- Tl2H2I3Br (Fmm2): PBEsol mean electron effective mass 0.24 electron masses
- KB2SbO6 (R-3): TASK (remark: doubtful) mean electron effective mass 1.08 electron masses
- CsRb2TaSe4 (I-42m): r2SCAN mean electron effective mass 0.88 electron masses
- Cu3NbSeTe3 (R3m): MS2 mean electron effective mass 1.00 electron masses
- YAl2B2N5 (Imm2): SCAN mean electron effective mass 0.41 electron masses
- BeHgSn2As4 (I-42m): HSE06 mean electron effective mass 0.04 electron masses
- Mg2AgInTe4 (I-42m): PBEsol mean electron effective mass 0.11 electron masses
- MgZnGeO4 (Imma): HSE06 mean electron effective mass 0.30 electron masses
- CsAlC2S6 (R-3): PBEsol (remark: doubtful) mean electron effective mass 0.70 electron masses
- In2Al5P4As3 (R3m): PBEsol mean electron effective mass 0.34 electron masses
- CsMgBeCl5 (P1): r2SCAN mean electron effective mass 0.44 electron masses
- YGaV2O8 (I-4): r2SCAN (remark: doubtful) mean electron effective mass 3.63 electron masses
- In4S2Te3Se (P1): PBEsol mean electron effective mass 0.12 electron masses
- Rb3NbSe3Te (R3m): r2SCAN mean electron effective mass 1.21 electron masses
- Zr2TiS3H3I3 (Cm): rev-vdW-DF2 mean electron effective mass 1.20 electron masses
- CdIn2SeTe3 (P1): PBEsol mean electron effective mass 0.09 electron masses
- NaGaGeO4 (I-4): revTPSS mean electron effective mass 0.41 electron masses
- LiScRhSb (F-43m): mTASK mean electron effective mass 0.45 electron masses
- LiTiPdIn (F-43m): AM05 mean electron effective mass 1.73 electron masses
- NaAg2Cl3 (I4/mmm): PBEsol mean electron effective mass 0.29 electron masses
- Sr6Bi3I2Br (C2/m): BLYP mean electron effective mass 0.16 electron masses
- InBi3Sb4O12 (P1): PBEsol mean electron effective mass 0.68 electron masses
- RbLiO2 (P6_3/mmc): r2SCAN-L mean electron effective mass 0.49 electron masses
- K2ScSbTeS3 (Pm): r2SCAN mean electron effective mass 0.45 electron masses
- SrNbSbO6 (Cm): MS1 (remark: doubtful) mean electron effective mass 0.73 electron masses
- LiNaGa2S4 (I-4): TM mean electron effective mass 0.33 electron masses
- Ca4Ta2O9 (P63/m): r2SCAN mean electron effective mass 1.46 electron masses
- BaCaAuSb (F-43m): PBEsol mean electron effective mass 0.13 electron masses
- PbMgSSe (R3m): r2SCAN mean electron effective mass 0.30 electron masses
- Ba2ScBiO6 (R-3): r2SCAN (remark: doubtful) mean electron effective mass 0.54 electron masses
- GdLiO2 (R-3m): PBEsol+SOC mean electron effective mass 0.44 electron masses
- SrSnSeO6 (P312): r2SCAN+D3(BJ) mean electron effective mass 0.49 electron masses